PoO2 (Fm-3m) by r²SCAN+rVV10 → enthalpy of formation -1.10 eV/atom; vs measured: formation enthalpy -60 kcal/mol, or -0.867 eV/atom (298 K)
K3SI (Pm-3m) by r²SCAN+rVV10 → enthalpy of formation -1.34 eV/atom
LiScZr2S6 (P-31m) by r²SCAN+rVV10 → enthalpy of formation -1.87 eV/atom
hcp Ni (P63/mmc) by PBE → enthalpy of formation 0.03 eV/atom
Cr₃AlN₄ (I4/mmm) by r2SCAN → enthalpy of formation -0.99 eV/atom
TmCoIn5 (P4/mmm) by PBE → enthalpy of formation -0.22 eV/atom
Al₂Ag₆Ge₂O₉ (P1) by r2SCAN → enthalpy of formation -1.45 eV/atom
CoAlSi (I4/mmm) by r2SCAN → enthalpy of formation -0.32 eV/atom
ZrScCuSe₄ (Imma) by PBE → enthalpy of formation -1.22 eV/atom
CsSnAs (P63mc) by r2SCAN → enthalpy of formation -0.48 eV/atom
Ni₇Mn₂Ca₃ (R3̄m) by r2SCAN → enthalpy of formation -0.14 eV/atom
Co₂CaO₄ (Fd3̄m) by r²SCAN+U → enthalpy of formation -1.75 eV/atom